{"formula": "titanium carbosilicide", "sg": "P6₃/mmc, #194", "case": "palladium atom occupying a carbon lattice site (Pd_C)", "xc": "r2SCAN", "remark": "not checked against measurements", "solution energy (against bulk Pd and diamond) [eV]": 5.30}
{"formula": "zirconium disilicide", "sg": "Cmcm, #63", "case": "yttrium atom occupying a silicon lattice site (Y_Si), lowest-energy inequivalent site, rich limits bounded by the elemental phases or spontaneous vacancy formation, competing compounds not considered", "xc": "RPBE on r²SCAN geometries", "remark": "not checked against measurements", "solution energy (Zr-rich, Y from bulk Y) [eV]": 1.14, "solution energy (Si-rich, Y from bulk Y) [eV]": 1.97}
{"formula": "Nb₄N₃", "sg": "I4/mmm, #139", "case": "iridium atom occupying a niobium lattice site (Ir_Nb), lowest-energy inequivalent site", "xc": "RPBE on r²SCAN geometries", "remark": "not checked against measurements", "solution energy (against bulk Ir and bulk Nb) [eV]": 3.07}
{"formula": "gold", "sg": "Fm3̄m, #225", "case": "substitutional tungsten dopant (W_Au)", "xc": "RPBE on r²SCAN geometries", "remark": "not checked against measurements", "solution energy (against bulk W) [eV]": 2.19}
{"formula": "niobium trialuminide", "sg": "I4/mmm, #139", "case": "bismuth atom occupying a niobium lattice site (Bi_Nb)", "xc": "optB86b-vdW on r²SCAN geometries", "remark": "not checked against measurements", "solution energy (against bulk Bi and bulk Nb) [eV]": 5.54}
{"formula": "excess Co atom in non-crystalline LaAlO₃", "case": "-1 charge state, Fermi level at the middle of the gap, averaged over supercells using the most stable site in each", "xc": "DD-PBE0 on r²SCAN geometries", "remark": "not checked against measurements; a learned potential made the glass; an electronic state is unsure", "solution energy (against a free Co atom) [eV]": 1.47}
{"formula": "excess Ag atom in non-crystalline HfO₂", "case": "-1 charge state, Fermi level at the middle of the gap, averaged over supercells using the most stable site in each", "xc": "r²SCAN+rVV10 on r²SCAN geometries", "remark": "not checked against measurements; a learned potential made the glass; an electronic state is unsure; the glass settled further in some cells", "solution energy (against bulk Ag) [eV]": 3.00, "solution energy (against a free Ag atom) [eV]": -0.17}
{"formula": "excess Ni atom in non-crystalline Al₂SiO₅", "case": "-1 charge state, Fermi level at the middle of the gap, averaged over supercells using the most stable site in each", "xc": "r2SCAN", "remark": "not checked against measurements; a learned potential made the glass", "solution energy (against bulk Ni) [eV]": 3.53, "solution energy (against a free Ni atom) [eV]": -1.06}
{"formula": "excess Ti atom in non-crystalline Al₂O₃", "case": "+2 charge state, Fermi level at the middle of the gap, averaged over supercells using the most stable site in each", "xc": "r²SCAN+rVV10 on r²SCAN geometries", "remark": "not checked against measurements; a learned potential made the glass", "solution energy (against bulk Ti) [eV]": -1.08, "solution energy (against a free Ti atom) [eV]": -5.96}
{"formula": "excess Co atom in non-crystalline MgAl₂O₄", "case": "+3 charge state, Fermi level at the middle of the gap, averaged over supercells using the most stable site in each", "xc": "r²SCAN+rVV10 on r²SCAN geometries", "remark": "not checked against measurements; a learned potential made the glass", "solution energy (against bulk Co) [eV]": 3.96, "solution energy (against a free Co atom) [eV]": -0.94}
{"formula": "excess Be atom in non-crystalline Ti₃₇Al₂₇C₃₆", "case": "atom relaxed after insertion at the largest voids, unweighted mean over sites", "xc": "RPBE on r²SCAN geometries", "remark": "not checked against measurements; a learned potential made the glass; the glass settled further at some sites", "solution energy (against bulk Be) [eV]": 0.06}
{"formula": "excess Ir atom in non-crystalline MgSiO₃", "case": "+3 charge state, Fermi level at the middle of the gap, averaged over supercells using the most stable site in each", "xc": "r²SCAN+rVV10 on r²SCAN geometries", "remark": "not checked against measurements; a learned potential made the glass", "solution energy (against bulk Ir) [eV]": 6.06, "solution energy (against a free Ir atom) [eV]": -1.52}
{"formula": "dinickel silicide", "sg": "Pnma, #62", "case": "germanium atom occupying a silicon lattice site (Ge_Si)", "xc": "optB86b-vdW on r²SCAN geometries", "remark": "not checked against measurements", "solution energy (against bulk Ge and bulk Si) [eV]": 0.74}
{"formula": "tantalum disilicide", "sg": "P6₂22, #180", "case": "cadmium atom occupying a tantalum lattice site (Cd_Ta)", "xc": "RPBE on r²SCAN geometries", "remark": "not checked against measurements", "solution energy (against bulk Cd and bulk Ta) [eV]": 4.42}
{"formula": "amorphous SiOₓ with x = 1.75 (modelled as Si40O70)", "case": "one triplet O2 molecule, at one cell's lowest site, centred 3.11 Å from the nearest atom of the undisturbed glass, closest contact O to O 3.08 Å", "xc": "PBE0-D3(BJ) on r²SCAN+rVV10 geometries", "remark": "not checked against measurements; the glass is a bond-switching model; the search can miss sites where the gas takes an electron or reacts", "solution energy (from the free gas, negative if bound) [eV]": -0.22}
{"formula": "zirconium(IV) carbide", "sg": "Fm3̄m, #225", "case": "indium atom occupying a zirconium lattice site (In_Zr)", "xc": "r2SCAN", "remark": "not checked against measurements", "solution energy (against bulk In and bulk Zr) [eV]": 5.97}
{"formula": "excess Rh atom in non-crystalline MgAl₂O₄", "case": "-1 charge state, Fermi level at the middle of the gap, averaged over supercells using the most stable site in each", "xc": "HSE06 on r²SCAN geometries", "remark": "not checked against measurements; a learned potential made the glass", "solution energy (against a free Rh atom) [eV]": -0.33}
{"formula": "titanium(IV) carbide", "sg": "Fm3̄m, #225", "case": "tantalum at an interstitial site (Taᵢ)", "xc": "r2SCAN", "remark": "not checked against measurements; it pushes an atom of Ti off its site", "solution energy (against bulk Ta) [eV]": 7.45}
{"formula": "gold dialuminide", "sg": "Fm3̄m, #225", "case": "lithium atom occupying an aluminum lattice site (Li_Al)", "xc": "optB86b-vdW on r²SCAN geometries", "remark": "not checked against measurements", "solution energy (against bulk Li and bulk Al) [eV]": 0.06}
{"formula": "excess La atom in non-crystalline Al₃O₃N", "case": "+3 charge state, Fermi level at the middle of the gap, averaged over supercells using the most stable site in each", "xc": "r²SCAN+rVV10 on r²SCAN geometries", "remark": "not checked against measurements; a learned potential made the glass", "solution energy (against bulk La) [eV]": -2.28, "solution energy (against a free La atom) [eV]": -6.50}
{"formula": "tantalum(III) nitride", "sg": "P6̄2m, #189", "case": "bismuth atom occupying a nitrogen lattice site (Bi_N)", "xc": "PBEsol on r²SCAN geometries", "remark": "not checked against measurements; may not be converged with the cell's size", "solution energy (against bulk Bi and N2) [eV]": 12.85}
{"formula": "Nb", "sg": "Im-3m", "case": "La on Nb's site", "xc": "RPBE on r²SCAN geometries", "remark": "not checked against measurements", "solution energy (against bulk La) [eV]": 1.85}
{"formula": "OsAl", "sg": "Pm3̄m, #221", "case": "rhenium atom occupying an aluminum lattice site (Re_Al)", "xc": "r2SCAN", "remark": "not checked against measurements", "solution energy (against bulk Re and bulk Al) [eV]": 0.83}
{"formula": "Ni₂Al₃", "sg": "P3̄m1, #164", "case": "zirconium atom occupying an aluminum lattice site (Zr_Al), lowest-energy inequivalent site, rich limits bounded by the elemental phases or spontaneous vacancy formation, competing compounds not considered", "xc": "r2SCAN", "remark": "not checked against measurements", "solution energy (Ni-rich, Zr from bulk Zr) [eV]": 0.14, "solution energy (Al-rich, Zr from bulk Zr) [eV]": 1.21}